Computed values

Formula & Space group & Case & Functional & Formation energy [eV per atom] \\
\hline
Mg$_{32}$Si$_{15}$B & Im$\bar{3}$m, No. 229 & - & r²SCANh & -0.17 \\
Al10Ge2O19 & P1 & - & r²SCAN & -2.95 \\
Zr$_{4}$SiN$_{2}$ & Cmcm, No. 63 & - & r²SCAN & -1.42 \\
Pt11GaGe24 & P2/m & - & r²SCAN & -0.28 \\
MgZrBi & P4/nmm, No. 129 & - & GGA-PBEsol & -0.41 \\
Ca2InPN4 & Pmn21 & - & r²SCAN & -0.86 \\
Cu$_{6}$Cd$_{3}$SnGe$_{2}$S$_{12}$ & I$\bar{4}$2m, No. 121 & - & r²SCAN & -0.53 \\
YMoNF & Pnma, No. 62 & no spin & r²SCAN & -1.70 \\
AgCdGaTe$_{3}$ & Cm, No. 8 & - & r²SCAN & -0.39 \\
AuBe$_{4}$Cd$_{3}$Sn$_{8}$P$_{16}$ & I$\bar{4}$, No. 82 & - & r²SCAN & -0.18 \\
ZnGa$_{2}$S$_{4}$ & P$\bar{4}$2m, No. 111 & - & r²SCAN & -0.88 \\
Mg$_{3}$Pd$_{20}$P$_{6}$ & Fm$\bar{3}$m, No. 225 & - & r²SCAN & -0.61 \\
InAlO$_{3}$ & C2/m, No. 12 & - & r²SCAN & -2.54 \\
YIrGa$_{3}$ & Pm$\bar{3}$m, No. 221 & - & r²SCAN & -0.74 \\
Ca$_{2}$Rh$_{2}$As & Fdd2, No. 43 & - & r²SCAN & -0.82 \\
AgIn$_{2}$I$_{3}$ & Pnma, No. 62 & - & r²SCAN & -0.45 \\